Computed values

At the r2SCAN+rVV10 level, a surface Ni atom (bonded to 9 Ni, and to Co of the adsorbate; 0.1 Å below the adsorbate-free surface's top heavy atom) beside the adsorbed product of the step CoCp(CO)2 → Co(C5H5)(CO)* + CO* on clean Ni(111) (coverage 1.20 per nm²) (remark: the product may have lower forms) shows a shortest Ni–Ni bond length of 2.39 Å, a length of the longest nickel–nickel bond of 2.51 Å and a Ni(surface)-Co(adsorbate) bond distance of 2.27 Å.